Compound; Case; Theory; Remark; Ge 3d5/2 core-electron binding energy (CEBE) from the adsorbate-free substrate's vacuum level on a scale anchored to one measured line [eV]; Ge 3d5/2 CLS relative to the substrate component [eV]; Initial-state contribution to the Ge 3d5/2 core-level shift relative to the substrate peak [eV]; Final-state term of ΔEB(Ge 3d5/2) relative to the substrate peak [eV]
Si0.5Ge0.5(100)-p(2×2) (clean, asymmetric-dimer model); "surface Ge atom (bonded to 2 Si and Ge, and to Si of the adsorbate; 0.5 Å below the adsorbate-free surface's top heavy atom) beside reacted SiH2I2 (split into H2ISi (on Ge and Si) and I (on Si)), coverage 0.82 × 10¹⁴ cm⁻²"; r2SCAN ΔSCF on r2SCAN+rVV10 geometries; "its lab check passed, but had no case like this; one random arrangement of the alloy; a 3p hole stands in for the 3d one; other products may be lower"; 34.23; 0.31; 0.25; 0.06
clean (100) surface of germanium with p(2×2) ordering of buckled dimers; "surface Ge atom (bonded to H and 3 Ge; 0.4 Å below the adsorbate-free surface's top heavy atom) beside reacted trisilylamine (split into H8NSi3 (on Ge) and H (on Ge)), coverage 0.78 × 10¹⁴ cm⁻²"; r2SCAN ΔSCF on r2SCAN+rVV10 geometries; "its lab check passed, but had no case like this; a 3p hole stands in for the 3d one; other products may be lower"; 33.86; 0.06; -0.13; 0.19